{"formula": "ordered In0.25Al0.75As", "sg": "No. 215", "xc": "r²SCAN+rVV10", "density [g/cm³]": 4.31, "energy above the lowest-energy combination of other phases [meV atom⁻¹]": 10, "cohesion energy [eV per atom]": 3.80}
{"formula": "SrP3", "sg": "No. 12", "case": "v_Sr^{0}", "xc": "r²SCAN", "vacancy-induced change in total magnetic moment [μB]": 0.00}
{"formula": "AlB2-type ZrB2", "case": "no spin", "xc": "r²SCAN", "formation energy [eV per atom]": -1.07, "experiment": "ZrB2 (P6/mmm): formation enthalpy -322.59 kJ/mol (298 K)"}
{"formula": "ordered AgGa0.5Al0.5Se2", "sg": "No. 82", "xc": "r²SCAN", "mean atomic volume [Å^3/atom]": 24.7}